DFT results

The reaction O-H* + InCp → O-In* + CpH (InCp = (cyclopentadienyl)indium) at a full inhibitor layer of (dimethylamino)trimethylsilane (bound by SiMe3(NMe2) + H* → SiC3H9* + C2H7N; 2.8 per nm²) on amorphous SiO2 with 4.1 OH per nm² (1.45 nm² cell) was studied in r2SCAN+rVV10 (remark: one patch of a glass that a learned potential made; the slab has a lower form), where its r‡(H–C) for the reacting atoms equals 1.41 angstrom, its r‡(In–O) for the reacting atoms equals 2.27 angstrom, its r‡(O–H) for the reacting atoms equals 1.25 angstrom, its reacting In-C distance at the transition state, shortest of 5 equals 2.80 angstrom and its reacting In-C distance at the transition state, longest of 5 equals 3.46 angstrom.

The reaction O-H* + Hf(MeCp)2Me(OMe) → O-Hf(MeCp)2(OMe)* + CH4 (Hf(MeCp)2Me(OMe) = methoxo(methyl)bis(methylcyclopentadienyl)hafnium) at a full inhibitor layer of aniline (bound by aniline + OH* → C6H6N* + H2O; 4.2 per nm²), less one molecule per cell, on non-crystalline HfO2 with 6.7 surface OH groups per square nanometer (1.19 nm² surface unit cell) was studied in r2SCAN+rVV10 (remark: a surface atom is drawn up, over an unknown barrier; an unconfirmed saddle; one patch of a glass that a learned potential made), where its r‡(H–C) for the reacting atoms equals 1.54 angstrom, its r‡(Hf–O) for the reacting atoms equals 2.40 angstrom, its r‡(O–H) for the reacting atoms equals 1.10 angstrom and its r‡(Hf–C) for the reacting atoms equals 2.45 angstrom.

Within r2SCAN+rVV10, the reaction O-H* + Ru(tmm)(CO)3 → O-Ru(CO)3(tmm·H)* (Ru(tmm)(CO)3 = tricarbonyl(trimethylenemethane)ruthenium) at a full inhibitor layer of acetylacetone (enol) (bound by Hacac + OH* → C5H7O2* + H2O; 2.0 per nm²), less one molecule per cell, on non-crystalline TiO2 with 4.1 surface OH groups per square nanometer (1.46 nm² surface unit cell) (remark: one patch of a glass that a learned potential made) is found to have a r‡(H–C) for the reacting atoms of 1.26 angstrom, a r‡(Ru–O) for the reacting atoms of 3.23 angstrom, a r‡(O–H) for the reacting atoms of 1.55 angstrom and a r‡(Ru–C) for the reacting atoms of 2.42 angstrom.